crystal, case, functional, remark, result
splitting of MoO(C2H5)Cl3* into co-products MoOCl3* and C2H5* on the (110) face of molybdenum, -, rev-vdW-DF2, "this method missed its lab check; only an estimate, as no saddle converged", forward activation barrier from the adsorbed reactant 0.32 eV
"CHCHCHC_ad → CCHCHC_ad + H_ad on TiSi2(021) (C49 phase, Si termination, axes b > c > a)", -, r2SCAN+rVV10//rev-vdW-DF2, the same calculation in rev-vdW-DF2 missed its lab check, forward activation barrier from the adsorbed reactant 0.75 eV
elementary step CCHCHCHC* + * → CCHCHCC* + H* on Ru(10-15), -, optB88-vdW//rev-vdW-DF2, the same calculation in rev-vdW-DF2 missed its lab check, forward activation barrier from the adsorbed reactant 0.94 eV
the reaction CHCHCCHCHC* → CHCCHCHC* + CH* on Ni(111), -, optB88-vdW//rev-vdW-DF2, "the same calculation in rev-vdW-DF2 missed its lab check; the barrier may be too low, as DFT didn't follow the whole path", forward activation barrier from the adsorbed reactant 0.84 eV
acac(ads) → CH3C(O)CC(CH3)O(ads) + H(ads) on NiAl(110) with mixed Al/Ni termination, acac: acetylacetonate, rev-vdW-DF2, this method missed its lab check, forward activation barrier from the adsorbed reactant 0.60 eV
SiCl2OCH(CH2N(CH3)2)(CH3)* → SiClOCH(CH2N(CH3)2)(CH3)* + Cl* on the Ni-terminated δ-Ni2Si(100) surface (b < a < c), -, optB88-vdW//rev-vdW-DF2, the same calculation in rev-vdW-DF2 missed its lab check, forward activation barrier from the adsorbed reactant 0.22 eV
the reaction CH3C(O)CHC(CH2)O* → CH2C(O)CHC(CH2)O* + H* on Rh(211), -, r2SCAN+rVV10//rev-vdW-DF2, the same calculation in rev-vdW-DF2 missed its lab check; the slab's lower magnetic state isn't used, forward activation barrier from the adsorbed reactant 0.48 eV
SiICH3* dissociation to CH3* + SiI* on Si-terminated WSi2(112) (tetragonal phase), -, rev-vdW-DF2, this method missed its lab check; the surface itself rearranges; a much lower path may exist, forward activation barrier from the adsorbed reactant 1.24 eV
*CH3N(CH2)CH3 → *N(CH3)2 + *CH2 on the Al-terminated (110) facet of Al3Ta, -, RPBE//rev-vdW-DF2, -, forward activation barrier from the adsorbed reactant 1.53 eV
the reaction Ta(HN(CH3)2)N* → TaN* + HN(CH3)2* on N-terminated ε-TaN(10-11), -, RPBE//rev-vdW-DF2, -, forward activation barrier from the adsorbed reactant 0.87 eV
the reaction CH2NH2* → CH2* + NH2* on Si-terminated MnP-type RhSi(011) (axes b < a < c), -, RPBE//rev-vdW-DF2, -, forward activation barrier from the adsorbed reactant 0.93 eV
reaction Ti(N(CH3)2)4* → Ti(N(CH3)2)3* + N(CH3)2* on Si-terminated TiSi(210) (axes b < c < a), -, optB88-vdW//rev-vdW-DF2, "the same calculation in rev-vdW-DF2 missed its lab check; the barrier may be too low, as DFT didn't follow the whole path; the top lies below the separated reactants or products", forward activation barrier from the adsorbed reactant -0.02 eV; energy of the activated complex relative to the reactant in the gas phase -2.08 eV
the reaction N(CH3)2* → CH3NCH2* + H* on W(110), -, rev-vdW-DF2, this method missed its lab check, forward activation barrier from the adsorbed reactant 0.49 eV
"SiH3OC(CH3)(CHC(CH3)(O))_ad → SiH2OC(CH3)(CHC(CH3)(O))_ad + H_ad on RuSi(110) (CsCl prototype, Ru/Si termination)", -, RPBE//rev-vdW-DF2, "a lower, chelated state may have been missed; it probably has a faster way to split", forward activation barrier from the adsorbed reactant 0.29 eV
the reaction Al(N(CH3)2)(Cp)* → Al(N(CH3)2)* + (Cp)* on Al-terminated θ-CuAl2(001), -, optB88-vdW//rev-vdW-DF2, the same calculation in rev-vdW-DF2 missed its lab check, forward activation barrier from the adsorbed reactant 0.68 eV
the reaction CH2NH* → CH2* + NH* on Al/Rh-terminated RhAl(110), -, rev-vdW-DF2, this method missed its lab check, forward activation barrier from the adsorbed reactant 1.01 eV; energy of the activated complex relative to the reactant in the gas phase -0.36 eV